1. pristine Mo(110), reaction aniline → NHPh* + H* (by N-H scission), surface cell area 1.12 nm²: optB88-vdW//r²SCAN+rVV10 (remark: not checked against measurements) reaction energy before product desorption, relative to the separated reactants, with the surface annealed -3.16 eV
2. reaction Ru(CH2CHCHCH2)(PhEt)* + O* → Ru(PhEt)* + CH2CHCHCH2O* on Ru(0001), PhEt: ethylbenzene: r²SCAN+rVV10//rev-vdW-DF2 (remark: this method puts whole depositions too far uphill) surface reaction energy ΔE, each adsorbate in its own cell 0.26 eV
3. silanol-terminated SiO$_2$(101) in the α-cristobalite structure, α$_{OH}$ = 4.9 OH/nm² (single silanols only), reaction O-Si(OEt)3* → O-Si(OH)(OEt)2* + CH2=CH2 (alkene elimination; following O-H* + Si(OEt)4 → O-Si(OEt)3* + EtOH; the grafted Si is bonded to one O of the surface), 1.63 nm² supercell: r²SCAN+rVV10 (remark: not checked against measurements) reaction energy including product desorption 1.02 eV, energy of reaction to the separated products, best of the sites examined 0.88 eV, ΔE$_{rxn}$ (adsorbed products, before desorption) 0.70 eV, E$_{des}$ (product) 0.33 eV
4. pristine Co(0001), reaction MoCp2H2 → MoH(C5H5)2* + H* (MoCp2H2 = bis(cyclopentadienyl)dihydridomolybdenum), surface cell area 0.84 nm²: RPBE//r²SCAN+rVV10 (remark: not checked against measurements) reaction energy before product desorption, relative to the separated reactants, with the surface annealed 0.38 eV
5. decomposition of surface-bound CH$_2$ to surface-bound CH and H on Ir(111) with 5.8 coadsorbed I atoms per nm², supercell area of 1.03 nm²: RPBE//rev-vdW-DF2 (remark: not checked against measurements; an adsorbed state may be short-lived) surface reaction energy ΔE, each adsorbate in its own cell -0.60 eV
6. pristine W(110), reaction HCOOH → CHO2* + H* (by C-H scission), surface cell area 1.13 nm²: r²SCAN+rVV10 (remark: not checked against measurements) final-state energy with products adsorbed, relative to reactants at infinite separation -2.57 eV
7. surface dissociation step HCN* + * → CN* + H* on Ni/Si-terminated NiSi(111): rev-vdW-DF2 (remark: not checked against measurements) surface reaction energy ΔE, each adsorbate in its own cell 0.58 eV
8. fragmentation of surface-bound Mo(NH$_3$)Br$_2$ into surface-bound MoBr$_2$ and NH$_3$ on the (001) face of beta-Mo$_2$N terminated by molybdenum and nitrogen: RPBE//rev-vdW-DF2 (remark: this method puts whole depositions too far uphill; the program warned about an electronic state) surface reaction energy ΔE, each adsorbate in its own cell 0.08 eV
9. non-crystalline Al$_2$O$_3$, reaction Al-O + H2S → Al-SH + H-O of one molecule with one Al-O bond, single typical site: bond length 1.82 Å, Al under attack with 5 O neighbors, departing O with 3 Al neighbors and angles to the bond of 118° and 132°: r²SCAN on r²SCAN+rVV10 geometries (remark: the same calculation in r2SCAN+rVV10 missed its lab check on reaction energies; a learned potential made the glass; other bonds change too; the search is unsure in glasses with a metal; the attacked bond doesn't fully break; includes a lasting rearrangement of the glass) net reaction energy E$_{rxn}$ (reference: molecule in vacuum and empty glass matrix, negative values favorable) 3.39 eV
10. amorphous HfO2 with 6.7 OH per nm², reaction O-H* + HfCp(NMe2)3 → O-Hf(C5H5)(NMe2)2* + HNMe2 (HfCp(NMe2)3 = (cyclopentadienyl)tris(dimethylamido)hafnium) at a full inhibitor layer of trichloro(propyl)silane (bound by Si(nPr)Cl3 + H* → SiC3H7Cl2* + HCl; 2.5 per nm²), 1.19 nm² cell: ωB97M-V//r²SCAN+rVV10 (remark: not checked against measurements; a spectator ligand has slipped on or left its metal; one patch of a glass that a learned potential made) final-state energy with products adsorbed, relative to reactants at infinite separation 0.99 eV
11. decomposition of surface-bound SiCl$_2$I$_2$ to SiClI$_2$* and Cl* on Ru/Si-terminated CsCl-type RuSi (110): RPBE//rev-vdW-DF2 (remark: not checked against measurements) surface reaction energy ΔE, each adsorbate in its own cell -0.91 eV
12. a-Si$_3$N$_4$ with 4.3 NH$_2$/nm² and 4.3 NH/nm², reaction [C2H2N3]* + MoO2Cl2 → Cl* + [C2H2N3]MoO2Cl at a full inhibitor layer of 1,2,4-triazole (bound by triazole + NH2* → C2H2N3* + NH3; 3.4 per nm²), surface cell area 1.16 nm²: optB88-vdW//r²SCAN+rVV10 (remark: not checked against measurements; its edge-sharing tetrahedra may be unusually reactive; one patch of a glass that a learned potential made; the slab has a lower form) final-state energy with products adsorbed, relative to reactants at infinite separation -0.66 eV, net reaction energy with reactants and products at infinite separation 0.47 eV
13. F transfer from adsorbed SiH$_2$F$_2$ to the Mo/Si-terminated tetragonal MoSi$_2$(110) surface to give SiH$_2$F* and F*: rev-vdW-DF2 (remark: not checked against measurements) surface reaction energy ΔE, each adsorbate in its own cell 0.43 eV
14. splitting of MoO(OH)Cl$_2$* into MoOCl$_2$* and OH* on the Mo$_3$Si(110) surface with silicon as the outermost layer: r²SCAN+rVV10//rev-vdW-DF2 (remark: this method puts whole depositions too far uphill) surface reaction energy ΔE, each adsorbate in its own cell 0.08 eV
15. Si(001)-(2×1) with SB steps lacking rebonded edge atoms and H passivation away from the reaction site, reaction CH3* + H* → CH4(g) (recombinative desorption) at two neighbouring atoms of a step's edge (Si-CH3 and Si-H), 4.73 nm² supercell: RPBE//r²SCAN+rVV10 (remark: not checked against measurements; a state with two lone dangling bonds may have a lower, spin-polarized form; its electronic state is in doubt) reaction energy including product desorption 1.43 eV, ΔE$_{rxn}$ (adsorbed products, before desorption) 1.53 eV, E$_{des}$ (product) -0.10 eV
16. Si0.5Ge0.5(100)-(2×1), with one Cl on each dimer atom, etch step (*Ge)(*Si)SiCl2 + Cl2(g) → (*Si)SiCl3 + *GeCl (Cl2 breaking the Si-Ge back bond; once the site has reacted with 1 Cl2), 1.22 nm² cell: ωB97M-V//r²SCAN+rVV10 (remark: not checked against measurements; includes the strain of a crowded layer; one random arrangement of the alloy; other bonds change too) energy of reaction at the most stable site found, referenced to the separated reactants -2.47 eV
17. the reaction SiClCH2CHCH2* → SiCH2CHCH2* + Cl* on Co/Si-terminated CoSi(100): rev-vdW-DF2 (remark: not checked against measurements) surface reaction energy ΔE, each adsorbate in its own cell 0.28 eV
18. loss of one H atom from adsorbed CH$_2$NH$_2$ to the surface, forming CH$_2$NH* and H*, on Al-terminated Al$_3$Ti(110): rev-vdW-DF2 (remark: not checked against measurements) surface reaction energy ΔE, each adsorbate in its own cell 0.15 eV
19. HI* + Cl* → HCl* + I* on Rh(111): rev-vdW-DF2 (remark: not checked against measurements) surface reaction energy ΔE, each adsorbate in its own cell -0.51 eV
20. surface step Al(CH$_3$)$_3$F* + RhF$_5$* → Al(CH$_3$)$_2$F* + Rh(CH$_3$)F$_5$* on the Al/Rh-terminated (110) face of RhAl: optB88-vdW//rev-vdW-DF2 (remark: this method puts whole depositions too far uphill) surface reaction energy ΔE, each adsorbate in its own cell 0.58 eV
21. RuAl(110) with 4.0 Br per square nanometre adsorbed on its terrace, etch step *AlBr2 + *Br → AlBr3(g) (the Al is an adatom, and takes Br from the terrace), 1.00 nm² supercell: rev-vdW-DF2//r²SCAN+rVV10 (remark: not checked against measurements; its electronic state is in doubt; r2SCAN+rVV10's magnetism here may be an artefact) net reaction energy after product desorption 2.55 eV, surface reaction energy before product desorption 0.11 eV, reaction energy of the product desorption step 2.44 eV, reaction energy with the product kept adsorbed in its lowest-energy geometry found -0.08 eV, energy to desorb the gaseous product from its lowest-energy adsorbed form found 2.63 eV
22. dissociation of adsorbed Al(CH$_3$)$_2$ClI into adsorbed Al(CH$_3$)$_2$Cl and an adsorbed I atom on Al-terminated γ-TiAl(110): r²SCAN+rVV10//rev-vdW-DF2 (remark: this method puts whole depositions too far uphill; the slab's lower magnetic state isn't used) surface reaction energy ΔE, each adsorbate in its own cell -0.30 eV